{"formula": "Cd5TeSe4", "sg": "P3m1, No. 156", "case": "O interstitial", "xc": "r²SCAN+rVV10", "binding energy of one added O atom [eV]": 0.28, "volume that one added O atom takes up [Å³]": -9.7, "change of the cell's net moment with one O atom added [μB]": 0.00}
{"formula": "AgGaTe2", "sg": "P-4m2", "xc": "the study of doping limits (r²SCAN+rVV10, against HSE06's band edges)", "p-type doping limit above the valence-band top [eV]": -0.31, "n-type doping limit below the conduction-band bottom [eV]": 0.12, "higher doping limit [eV]": 0.12}
{"formula": "Mg16In7SbP8N32", "sg": "Cm", "xc": "r²SCANh", "calculated band gap [eV]": 1.9}
{"formula": "CaSrGe", "sg": "Pnma, No. 62", "case": "gap: HSE06, wavelength: 589, thickness: 500", "xc": "an independent-particle absorption spectrum (r²SCAN, shifted to HSE06's gap)", "calculated height of the onset of absorption above the band gap [eV]": 0.05, "refractive index at 589 nm": 4.33, "birefringence at 589 nm": 0.628}
{"formula": "Pd5Se", "sg": "C2/m", "case": "(20-1) surface", "xc": "DFT (r2SCAN)", "surface energy [J/m²]": 1.0}
{"formula": "BiSc2P", "sg": "P63/mmc, No. 194", "xc": "DFT (r2SCAN)", "shear modulus [GPa]": 40, "Young's modulus [GPa]": 103}
{"formula": "InMg2AgS4", "sg": "Pmn21, No. 31", "xc": "r²SCAN+rVV10", "shear modulus [GPa]": 17, "Young's modulus [GPa]": 46}
{"formula": "MgSiAsP", "sg": "I212121, No. 24", "case": "start: r²SCAN", "xc": "G0W0 from r²SCAN", "least direct gap by G0W0 from r2SCAN [eV]": 2.24, "excess of the least direct gap over the band gap by G0W0 from r2SCAN [eV]": 0.00}
{"formula": "(001)-oriented AlNi2Tb2 surface", "sg": "Immm, No. 71", "case": "spin-paired calculation", "xc": "DFT (r2SCAN)", "work function [eV]": 2.4}
{"formula": "(20-21)-oriented Mg2CaP2 surface", "sg": "P-3m1, No. 164", "xc": "DFT (r2SCAN)", "surface energy [J/m²]": 0.9}
{"formula": "(0001)-oriented Au7K4Ge2 surface", "sg": "R-3m, No. 166", "xc": "RPBE", "remark": "relaxed again to a volume 10% larger than its try's", "adsorption energy of H by RPBE [eV]": -0.04}
{"formula": "Bi3GeS6", "sg": "Cmc21, No. 36", "xc": "r²SCAN+rVV10", "shear modulus [GPa]": 14, "Young's modulus [GPa]": 40}